Computed values

* SiH3SiH2 adsorbed on Rh(211) precovered with 3.7 Si per nm², 1.07 nm² cell: rev-vdW-DF2 (remark: a bond is so stretched that an adsorbate may be little more than its pieces; a pose with a barely broken bond is lower; an adsorbed state may be short-lived) nearest surface Rh distance from adsorbate Si 2.29 angstrom, nearest surface Rh distance from adsorbate H 1.64 angstrom, max. Si-H bond length (adsorbate) 1.86 angstrom, internal Si-Si bond length of the adsorbate 2.35 angstrom
* MFM capacitor at V = 0 (film: Pca21 ZrO2 (001), both electrodes: Hf (0001)), 8-cation-plane film, Hf (hcp) strained to match, abrupt contacts, single-domain state, P vs. cubic fluorite: TASK on r2SCAN+rVV10 geometries (remark: the same calculation in HSE06 missed its lab check) Schottky barrier for electrons ΦBn (P away from the contact) 0.80 eV, electron Schottky barrier height with polarization pointing toward the interface 0.68 eV, p-type SBH (polarization away from the interface) 4.30 eV, hole SBH at the interface on the head side of the polarization vector 4.42 eV
* MFM capacitor at V = 0 (film: Pca21 HfO2 (001), both electrodes: W (110)), 8 cation planes thick, bcc W strained to fit the film, abrupt single-domain model, polarization counted from cubic fluorite, with 1 O added for each outermost cation at its top interface, at the bottom electrode: LDA on r2SCAN+rVV10 geometries (remark: the same calculation in r2SCAN+rVV10 missed its lab check; includes any change in the interface's bonding) n-type SBH difference between polarization states (away from minus toward the electrode) -0.50 eV
* AlH2(Me-amd) adsorbed on Al-terminated Ni2Al3(10-11), Me-amd: N,N'-dimethylacetamidinate: optB88-vdW//rev-vdW-DF2 (remark: the same calculation in rev-vdW-DF2 missed its lab check on binding energies) Gibbs adsorption energy within the harmonic approximation at 200 °C and 10 Pa -1.34 eV, Gibbs adsorption energy within the harmonic approximation at 300 °C and 10 Pa -0.99 eV, Gibbs adsorption energy within the harmonic approximation at 400 °C and 10 Pa -0.65 eV
* theta-aluminum oxide, O monovacancy complexed with a Si-on-Al substitution, charge 0, spin 1/2, on the Al site with 4 O at a mean 1.77 Å and the O site with 3 Al at a mean 1.79 Å, about C1 symmetry, nucleus: O with 3 Al at 1.75 to 1.88 Å, 1.87 Å from the atom with the most spin: PBEsol on HSE06 geometries isotropic part of the ¹⁷O hyperfine tensor -48.3 MHz, anisotropic part b of the ¹⁷O hyperfine interaction (A∥ = a_iso + 2b) -6.08 MHz, oxygen-17 quadrupole coupling constant (QCC) 2.44 MHz, Voronoi spin population of the atom 0.052 electrons
* amorphous In-Ga oxide (In:Ga = 1:2), O atom (bonded to 1 In and 2 Ga; 2.81 Å from the defect) at interstitial H (charge +1; as a hydroxyl; nearest metals Ga at 2.5 Å, In at 2.9 Å, In at 2.9 Å, Ga at 3.0 Å and Ga at 3.2 Å): DFT (r2SCAN) (remark: not checked against measurements; a learned potential made the glass; the structure isn't a minimum in HSE06; without the cell's charged background, about 0.2 eV higher per unit of positive charge; with the core hole its sign may differ) O 1s binding energy shift in the initial-state approximation, relative to the O mean in the pristine film -0.10 eV, ΔEB(O 1s, initial state) with respect to the same site in the defect-free cell 0.02 eV
* bare (010) surface of NiSi (space group Pnma, b < a and b < c), O atom (bonded to C and Ti, and to Ni of the surface) of intact adsorbed Ti(OiPr)4, θ = 0.44 nm⁻²: r2SCAN on r2SCAN+rVV10 geometries (remark: the thin slab distorts; the surface is metastable, as it has a lower form; partly dissociated, with a bond stretched by over 18%) Bader charge on O in the ground state -1.15 e, O Bader charge (core-hole state, incl. hole charge) -0.74 e, gain in QTAIM electron population of the adsorbate due to the core hole (exaggerates the charge transfer) 0.62
* amorphous mixed oxide of indium, gallium and zinc in the atomic proportions 2:3:1, H atom (neighbours Zn at 1.60 Å (which has 3 O), Zn at 1.77 Å (4 O); nearest O at 2.74 and 2.78 Å) at interstitial H (charge -1; as H on metal; nearest metals Zn at 1.6 Å, Zn at 1.8 Å, In at 2.6 Å, Ga at 3.1 Å and Ga at 3.4 Å): DFT (r2SCAN) (remark: such values missed their lab check, which had only other elements; a learned potential made the glass; usually not the lowest form at this charge; includes a lasting rearrangement of the glass) ²H quadrupole coupling constant C_Q 0.054 MHz, asymmetry parameter of the nuclear quadrupole interaction 0.66